Calculated properties

- a-SiO₂ (4.1 OH/nm²), loss peak (mostly the O-H stretch of hydrogen-bonded OH bonded to Si) in the infrared difference spectrum (after less before, reacting groups only, field normal to the surface, 20 cm-1 line width) of the step O-H* + O-HfI3* → (O)2HfI2* + HI (earlier: HfI4 binds at O-H and loses I as HI), 1.5 nm² per periodic cell: r2SCAN+rVV10 (remark: such values missed their lab check in r2SCAN+rVV10; one small patch, and a learned potential made the glass; the product may have lower forms) harm. freq. 3540 1/cm
- pristine GaN(101̄0), band of the Hf-Cl stretch of Cl bonded to Hf (one mode per cell) at the reacting site after the step HfCl4 → HfCl3* + Cl*, 1.0 nm² per periodic cell: rev-vdW-DF2 (remark: the product may have lower forms; less sure, as it couples to atoms that were held) harm. freq. 385 1/cm
- zinc blende GaAs (No. 216), N-Si pair (N_As–Si_As), charge -1, Cs symmetry, local vibrational mode: the highest of 6: PBEsol at r2SCAN's lattice harmonic vibrational frequency (64-site supercell, single k-point) 459 1/cm
- bare AlN(10-10), band of the rock of CH3 bonded to N (mixed with the antisymmetric N-C stretch of CH3 bonded to N; the lower in wavenumber of 2 such; 12 modes per cell) at the reacting site after the step Hf(NMe2)4 → Hf(NMe2)3* + NMe2*, 0.9 nm² cell: r2SCAN+rVV10 (remark: the product may have lower forms) intensity-weighted band centre (harmonic) 1119 1/cm, harmonic band position after H → D exchange 955 1/cm
- InGaZnO₄ (No. 10), Al-vacancy pair (Al_Ga–V_Ga), Ga and Zn ordered in rows, charge -3, C1 symmetry, local vibrational mode: the 2nd highest of 2 found about its light atoms, mostly of atoms other than the defect's Al: RPBE at r2SCAN's lattice (remark: its lab check passed, but had no case like this; may lie within the host's longitudinal optical band) harm. freq. 694 1/cm
- β-Si₃N₄(0001) with 6.0 NH₂/nm² and 6.0 NH/nm², band of the symmetric N-H stretch of NH2 bonded to Hf (the higher in wavenumber of 2 such; one mode per cell) at the reacting site after the step N-HfCl2(NH2)* + NH3 → N-HfCl(NH2)2* + HCl (earlier: HfCl4 binds at N-H and loses Cl as HCl, then NH3 replaces the grafted group's Cl with NH2, releasing HCl), 1.5 nm² per periodic cell: PBEsol (remark: such values missed their lab check in r2SCAN+rVV10; the product may have lower forms) harm. freq. 3403 1/cm
- Ru(0001) + 1/4 ML O (hcp hollows, 2×2), band of the Mo-O stretch of O bonded to Mo and Ru (one mode per cell) at the reacting site after the step MoO2Cl2 → MoO2Cl* + Cl*, 1.0 nm² per periodic cell: PBEsol (remark: such values missed their lab check in r2SCAN+rVV10; the product may have lower forms) harm. freq. 779 1/cm
- bare Ir(111), band of the symmetric Ir-O stretch of O bonded to three Ir (one mode per cell) at the reacting site after the step RuO4 → RuO3* + O*, 1.0 nm² cell: PBEsol (remark: such values missed their lab check in r2SCAN+rVV10; the product may have lower forms) harm. freq. 533 1/cm
- ZrSiO4 (I41/amd), vacancy of Zr next to interstitial H, charge -1, C1 symmetry, local vibrational mode: the highest of 3, mainly a stretch of O-H: r2SCAN harm. freq. 3527 1/cm, harmonic wavenumber with deuterium substituted for the hydrogen atom of the defect 2572 1/cm, harmonic vibrational frequency with ¹⁸O substituted for ¹⁶O at an O site 0.98 Å from the defect H atom 3515 1/cm
- otherwise H-passivated (110) surface of Ge, band of the bend of GeH bonded to three Ge (2 modes per cell) beside the reacting site before the step SiH2Cl2(g) → SiHCl2* + H* (at two bonded surface atoms (bare Ge and bare Ge)), 1.4 nm² per periodic cell: r2SCAN+rVV10 intensity-weighted band centre (harmonic) 579 1/cm, harmonic band position after H → D exchange 413 1/cm
- bare Mo(110), band of the umbrella of CH3 bonded to three Mo (mixed with the antisymmetric deformation of CH3 bonded to three Mo; one mode per cell) at the reacting site before the step Me* + H* → CH4 (earlier: CH4 dissociates at a bond to H), 1.1 nm² cell: rev-vdW-DF2 (remark: such values missed their lab check in r2SCAN+rVV10) harm. freq. 1219 1/cm
- zinc blende CdTe (No. 216), Ag-P pair (Ag_Cd–P_Te), charge -1, C3v symmetry, local vibrational mode: the highest of 2, 2-fold degenerate: r2SCAN (remark: a nearby empty level may soften the modes too much) harm. freq. 280 1/cm, harmonic vibrational frequency (64-site supercell, single k-point) 294 1/cm
- theta-Al₂O₃, Hf-H pair (Hf_Al–Hᵢ), charge -2, Cs symmetry, local vibrational mode: the 3rd highest of 3: r2SCAN harm. freq. 1282 1/cm, harmonic vibrational frequency (100-site supercell, single k-point) 1299 1/cm
- 2H-WS₂, N-Nb pair (N_S–Nb_W), 2H polytype, at the measured lattice, charge 0, Cs symmetry, local vibrational mode: the 5th highest of 5, mostly of atoms other than the defect's N, in a phonon gap: r2SCAN (remark: its lab check passed, but had no case like this) harm. freq. 206 1/cm
- W(110) (clean), band of the Mo-O stretch of O bonded to Mo and two W (mixed with the symmetric W-O stretch of O bonded to Mo and two W; one mode per cell) at the reacting site after the step MoO2Cl2 → MoO2Cl* + Cl*, 1.1 nm² per periodic cell: PBEsol (remark: such values missed their lab check in r2SCAN+rVV10; the product may have lower forms) harm. freq. 538 1/cm
- 3C-GaP, N-vacancy pair (N_P–V_Ga), charge -3, C3v symmetry, local vibrational mode: the highest of 2, 2-fold degenerate: PBEsol at r2SCAN's lattice harmonic vibrational frequency (64-site supercell, single k-point) 627 1/cm